Calculated properties

According to TASK, KTlO (C2/m) (-1.2% uniaxial strain along [010]) has a me* of 0.51 m0. At the r2SCAN meta-GGA level, 9R perovskite barium metasilicate (-1.5% biaxial strain in the (0001) plane) shows a me* of 0.43 m0. At the r²SCAN+rVV10 level, SnGeSe2 (Pmn21) (+0.5% uniaxial strain along [100]) shows a me* of 0.31 m0. According to rev-vdW-DF2, InGeS3 (C2/m) (at 0.5 GPa) has a me* of 0.30 m0. According to LDA+U, C5FeSe5 (C2/c) has a me* of 3.44 m0. According to DFT (PBEsol), chalcopyrite silver gallium disulfide (I-42d) (-0.8% biaxial strain in the (110) plane) has a me* of 0.14 m0. At the DFT-LDA level, cubic barium zirconium oxide (-2% biaxial strain in the (110) plane) shows a me* of 0.47 m0. At the DFT (PBEsol) level, Cs3KRb2Te6 (Imm2) shows a me* of 0.31 m0. According to HSE06 hybrid DFT, Ba2YInAg2S2Se4 (C2/m) (+1.5% uniaxial strain along [100]) has a me* of 0.24 m0. According to DFT (PBEsol), antipolar orthorhombic zirconium(IV) oxide (-0.8% biaxial strain in the (001) plane) has a me* of 1.39 m0. At the r2SCAN meta-GGA level, NaCuSe (P63/mmc) shows a me* of 0.09 m0. At the r2SCAN meta-GGA level, CaZnAs (C2/m) shows a me* of 0.38 m0. According to DFT (PBEsol), CaC2N2S2 (C2/c) (remark: doubtful) has a me* of 1.39 m0. According to r2SCAN meta-GGA, Cs2SeS2 (Cmc21) has a me* of 0.62 m0. At the AK13 level, C30H18 (C2/c) (at 4 GPa) shows a me* of 1.20 m0. Experimentally, unstrained ZnS (phase not stated) has an electron mass of 0.27 m_e (300 K, zincblende and wurtzite not distinguished). According to r2SCAN meta-GGA, zinc monosulfide (ZnS) (P3m1) (-1% biaxial strain in the (10-10) plane) has a me* of 0.20 m0. According to LAK, dipotassium cyanamide (K2CN2) (C2/m) has a me* of 0.67 m0. According to rev-vdW-DF2, ZrSnPtS6 (P3m1) (+0.5% biaxial strain in the (0001) plane) has a me* of 0.54 m0. According to r²SCAN+rVV10, MnGeO2 (Cmc21) has a me* of 0.53 m0. At the MS2 level, Sr2HFBr2 (P-4m2) shows a me* of 0.50 m0. According to r2SCAN meta-GGA, MgCd6Te7 (R3m) has a me* of 0.10 m0. At the r2SCAN meta-GGA level, Ga2AlB2P5 (R3m) (+2% uniaxial strain along [0001], other dimensions held) shows a me* of 0.37 m0. At the HSE06 hybrid DFT level, Cs3MoO3H3 (R3) (on the lattice of Cs3MoO3F3) shows a me* of 0.99 m0. According to r²SCAN+D3(BJ), C2N2Te3 (Pnma) (+2.4% biaxial strain in the (100) plane) has a me* of 0.63 m0.